| crystal | case | functional | remark | result |
|---|---|---|---|---|
| initially unmodified, bare monoclinic WO3(001) in which 2.8 O per square nanometre have each given way to 2 Br | reaction O(surface) + Br2(g) → 2 Br(surface) + 1/2 O2(g), 1.08 nm² supercell | rev-vdW-DF2//r2SCAN+rVV10 | not checked against measurements | mean reaction energy (from zero up to this coverage) 0.90 eV |
| polar orthorhombic (Pca21) ZrO2 with Mg on 3.12% of the cation sites, compensating vacancies on 1.56% of the O sites and uncompensated vacancies on 3.12% of the O sites | stress-free, one quasi-random Zr31MgO61 cell, single domain, axis 1 the long one and 3 along the polarization as counted from fluorite | DFT-r2SCAN | not checked against measurements; functionals disagree widely | piezoelectric constant e33 -1.26 C/m² |
| O vacancy near the interface of SiO2 on Si-strained Si0.5Ge0.5(001) | 5.7 Å into the amorphous SiO2 from interface 1, total charge 0, reaction: Si-Si + H2 → Si-H + H-Si | r2SCAN+rVV10 | one path at one site in one model; the reactants have a lower arrangement; not checked against measurements | energy of the initial state relative to the neutral site alone and H2 in the gas 0.46 eV |
| zircon-type ZrSiO4 | aluminum-yttrium pair (AlSi–YZr), charge -1, spin 1/2, about Cs symmetry, nucleus: Si with 4 O at 1.62 to 1.63 Å, 3.41 Å from the atom with the most spin | DFT-HSE06 | - | net spin on the atom (in its Voronoi cell) 0.000 electrons |
| OH-terminated m-HfO2(-111) (terminal OH: 2.3 nm⁻², bridging OH: 2.3 nm⁻²) | surface O atom (bonded to Hf, and to V of the adsorbate; accepting an H bond from O; level with the adsorbate-free surface's top heavy atom) beside the adsorbed product of the step O-H* + VO(OiPr)3 → O-VO(OiPr)2* + iPrOH, adsorbed at an areal density of 0.76/nm² | r2SCAN+rVV10 | the product may have lower forms | bond length O-Hf 2.12 Å; bond length O-V (to the adsorbate) 1.72 Å; hydrogen-bond length from H to its acceptor (accepted from O) 2.06 Å |
| gallium(III) nitride | lithium-phosphorus pair (LiGa–PN), charge +1, spin 1/2, about C1 symmetry, nucleus: Ga with 4 N at 1.93 to 1.99 Å, 3.01 Å from the atom with the most spin | r2SCAN on HSE06 geometries | this charge is never the stable one; rough, as it's sensitive to the k-mesh; the isotropic part lacks core polarization; in a test radical the isotropic part was over 25% off the all-electron value | isotropic ⁶⁹Ga hyperfine coupling a 23.7 MHz; axial ⁶⁹Ga hyperfine coupling b (A∥ = a + 2b) 2.02 MHz |
| bare β-Si3N4(0001) | surface Si atom (bonded to 3 N, and to C of the adsorbate; 0.2 Å below the adsorbate-free surface's top heavy atom) beside intact adsorbed RuCp2, coverage 0.67 per nm² | r2SCAN ΔSCF on r2SCAN+rVV10 geometries | its lab check passed, but had no case like this; the surface is metastable, as it has a lower form; partly dissociated, with a bond stretched by over 18% | core-level Si 2p3/2 binding-energy shift (relative to the substrate's own line) -0.77 eV; initial-state part of the Si 2p3/2 shift (relative to the substrate's own line) -0.62 eV; final-state (screening) part of the Si 2p3/2 shift (relative to the substrate's own line) -0.15 eV |
| conversion of adsorbed Rh(chd) plus adsorbed O into adsorbed Rh plus adsorbed cyclo[CH(O)CHCH2CH2CHCH] on rhodium (100) | chd: 1,3-cyclohexadiene | harmonic transition-state theory on rev-vdW-DF2 | this method missed its lab check on barriers; the saddle is only one stage's, and another may be higher; a lower path, on which other bonds change too, may exist; the barrier may be too low, as DFT didn't follow the whole path; the barrier may be far too high, as the path may not begin at the reactant's lowest pose; DFT didn't follow the whole path | log10 of the forward rate constant in s⁻¹ (200 °C, per site at unit coverages) -6.0; log10 of the forward rate constant in s⁻¹ (300 °C, per site at unit coverages) -2.8; log10 of the forward rate constant in s⁻¹ (400 °C, per site at unit coverages) -0.6; log10 of the backward rate constant in s⁻¹ (300 °C, per site at unit coverages) 3.3 |
| gaseous aluminium triiodide (AlI3) | I atom (bonded to Al; one of 3 alike), free molecule | all-electron r2SCAN ΔSCF on r2SCAN+rVV10 geometries | its lab check passed, but lacked some of these elements | core-level I 3d5/2 binding-energy shift (relative to I bonded to H in gaseous HI) -0.92 eV |
| a single Pt adatom at a B step (with a triangular microfacet) of Ti(0001) | - | transition-state theory on PBEsol | the same calculation in r2SCAN+rVV10 missed its lab check on barriers; the program warned about an electronic state | rate per path of hopping on the terrace (25 °C) 3.8e+08 s⁻¹; rate per path of hopping on the terrace (100 °C) 2.1e+09 s⁻¹; rate per path of hopping on the terrace (250 °C) 1.5e+10 s⁻¹; rate per path of hopping on the terrace (400 °C) 4.6e+10 s⁻¹ |
| 4H-SiC(11-20) with 29.8 F per nm² adsorbed onto the initially bare surface | removal of one surface atom as CF4(g), 1.07 nm² supercell | RPBE//r2SCAN+rVV10 | not checked against measurements; a rebuilt layer, which a real surface needn't reach; an upper bound; not fully relaxed | removal energy (at the easiest site found, with any ligands taken from the surface) 6.35 eV |
| protolysis reaction ScCl3(g) + CH3C(O)OH(g) → Sc(CH3C(O)O)Cl2(g) + HCl(g) | - | r2SCAN-D4//ωB97X-D3(BJ) | the same calculation in ωB97M-V missed its lab check on activation energies; the saddle lies below the separated products | activation enthalpy at 298 K (from separated reactants, singlet path) -92.0 kJ/mol |